DFT results

Compound; Symmetry; Method; Volume [Å³/atom]
SrPtSiO5; No. 15; DFT (r2SCAN); 12.3
Sr2Ag3Se4; No. 164; DFT (r2SCAN); 26.7
PbLa7GaAl7O24; No. 1; r²SCANh; 11.0
Sc6Os6Ga16Sn; Fm-3m; DFT (r2SCAN); 16.8
SmPd2Pb; No. 225; DFT (r2SCAN); 20.6
NbGe2 (niobium digermanide); No. 62; DFT (r2SCAN); 17.0
Li2HgCl4; Imma; r²SCAN+rVV10; 21.6
Ni27MnO28; No. 12; r²SCAN+U; 9.2